r²SCAN run on Rb2Ba(O2)2 (Ibam) finished: energy of formation = -1.52 eV/atom
r²SCAN run on FeSbTe (P21/c) finished: energy of formation = -0.01 eV/atom
r²SCAN run on SrAgP (P-6m2, #187) finished: energy of formation = -0.84 eV/atom
r²SCAN run on Hf4Zr5N9 (I4/mmm, #139) finished: energy of formation = -1.92 eV/atom
r²SCAN run on Cu3Mg2O6 (C2/m) finished: energy of formation = -1.47 eV/atom
r²SCAN+rVV10 run on CaPm4S4 (P3m1, #156) finished: energy of formation = -2.08 eV/atom
r²SCAN run on LiO3 (Fdd2, #43) finished: energy of formation = -0.59 eV/atom
HSEsol run on ICl (P21/c, #14) finished: energy of formation = -0.16 eV/atom; vs experiment: formation enthalpy -8.44 kcal/mol (α, 298 K)
r²SCAN+U run on BeFe2O4 (Fd-3m, #227) finished: energy of formation = -1.92 eV/atom
r²SCAN run on K3Co4F13 (I4/mmm, #139) finished: energy of formation = -2.48 eV/atom
r²SCAN run on Co3Ni (P63/mmc, #194) finished: energy of formation = -0.02 eV/atom
PBE run on La5Pb3Br (P63/mcm, #193) finished: energy of formation = -0.86 eV/atom
r²SCAN run on Cs2SrPbSn3 (P21/m, #11) finished: energy of formation = -0.48 eV/atom
r²SCAN run on PbMnF6 (R-3m, #166) finished: energy of formation = -2.69 eV/atom
r²SCAN+rVV10 run on VMoSeS3 (P3m1, #156) finished: energy of formation = -0.97 eV/atom
r²SCAN run on PbCrO3 (Pm-3m, #221) finished: energy of formation = -1.74 eV/atom
r²SCAN+U run on Sr2CoGaO5 (Cc, #9) finished: energy of formation = -2.39 eV/atom
r²SCAN+rVV10 run on ZnFe2Se4 (I-4, #82) finished: energy of formation = -0.45 eV/atom
r²SCAN run on YCrB4 (Cmmm) finished: energy of formation = -0.70 eV/atom
r²SCAN+rVV10 run on POBrCl2 (Pnma) finished: energy of formation = -1.14 eV/atom
r²SCAN+U+rVV10 run on Li3TiCl6 (C2/m, #12) finished: energy of formation = -2.00 eV/atom
r²SCAN+rVV10 run on CdP2 (I4122) finished: energy of formation = -0.17 eV/atom
r²SCAN+rVV10 run on LiH2PO4·H2O (P1, #1) finished: energy of formation = -1.70 eV/atom
r²SCAN run on RbZr2HTe2 (P4/mmm) finished: energy of formation = -0.96 eV/atom